{"formula": "4H-SiC", "case": "defect pair of a N interstitial defect and substitutional S on the C site (N_i–S_C), 4H polytype, charge 0, spin 1/2, on the hexagonal site of C, about C1 symmetry, nucleus: C with 4 Si at 1.88 to 1.89 Å, 3.58 Å from the atom with the most spin", "xc": "PBEsol on HSE06 geometries", "remark": "this charge is never the stable one", "¹³C Fermi contact term a [MHz]": 33.4, "b(¹³C) (where A∥ = a + 2b) [MHz]": 0.14, "atomic spin population (Voronoi partitioning) [electrons]": 0.006}
{"formula": "diamond (C)", "case": "substitutional Cd dopant (Cd_C), charge 0, spin 1, about C3v symmetry, nucleus: C with 4 C at 1.52 to 1.54 Å, 3.68 Å from the atom with the most spin, mean of 6 alike", "xc": "HSE06", "¹³C Fermi contact term a [MHz]": 3.32, "b(¹³C) (where A∥ = a + 2b) [MHz]": 0.75, "atomic spin population (Voronoi partitioning) [electrons]": 0.009, "PAW-sphere s spin population of the atom [electrons]": 0.001, "l = 1 component of the spin population in the atom's PAW sphere [electrons]": 0.006}